Simulation summary

crystal  symmetry  system  theory  remark  result
lanthanum zinc platinum oxide (La2ZnPtO6)  R-3  -  DFT-HSE06  -  volume 12.5 Å^3/atom
CsF2  I4/mmm  (001) surface, 7.1 Å film  SevenNet-l3i5 (machine-learned potential)  -  surface energy 0.18 J/m^2
titanium tin platinum selenide (TiSn2Pt2Se10)  P3m1  Sb-on-Pt substitution (site 1 of 2), substituted fraction x = 1/6  r2SCAN+rVV10  doubtful  net spin magnetic moment per cell 0.440 Bohr magnetons; largest atomic spin magnetic moment 0.043 Bohr magnetons
PdNiCuSn intermetallic  I-4m2  -  vdW-DF3-opt2  -  density of states within about 0.4 eV of the Fermi energy 0.449 states/eV per atom
Zr5Zn4Ga intermetallic  P4/mmm  -  DFT-HSE06  -  computed band gap 0.00 eV
CaAg11Zn  P-1  -  DFT-PBEsol  -  density of states within about 0.4 eV of the Fermi energy 0.310 states/eV per atom
ordered ZrTiGe0.5Si0.5  P4mm  Ga-on-Si substitution, substituted fraction x = 1/4  DFT-HSE06  -  density of states within about 0.4 eV of the Fermi energy 0.650 states/eV per atom
BaIn4Bi2 intermetallic  P4_2/mnm  -  DFT-r2SCAN  -  density of states within about 0.4 eV of the Fermi energy 0.445 states/eV per atom
Sr2Ag4BiSb3  C222  Si substituting for Sb (4-fold site), 1 in 9  DFT-r2SCAN  -  density of states within about 0.4 eV of the Fermi energy 0.254 states/eV per atom
yttrium platinum aluminum silicide (Y3PtAl3Si2)  P-62m  (10-10) surface plane, film 11.8 angstroms in thickness  MS-B86bl  doubtful  density of states within about 0.2 eV of the Fermi energy 0.290 states/eV per atom
ordered Si0.75Ge0.25O2  P2_12_12  -  DFT-HSE06  -  computed band gap 6.92 eV
MgScCrS4  Imma  Zr substituting for Sc, 1 in 4  r2SCAN+rVV10  doubtful: the moment doesn't fit the electron count, so bands are partly filled on this k-mesh  net spin magnetic moment per cell 12.74 Bohr magnetons; largest atomic spin magnetic moment 3.037 Bohr magnetons